First-principles data

compound & space group & functional & average QTAIM atomic volume of Mg [Å3] & average QTAIM atomic volume of Pd [Å3] & average QTAIM atomic volume of Si [Å3] \\
\hline
Mg$_{2}$PdSi & R3m & r²SCAN & 6.7 & 30.1 & 26.8 \\